First-principles data

Q: What does HISS give for a (101̄1) surface slab of Zn₂Sr (approx. thickness 14 Å, Ba instead of the outermost Sr)?
A: The density of electronic states g(E) within roughly 0.2 eV on either side of the Fermi level is 0.797 states/eV per atom.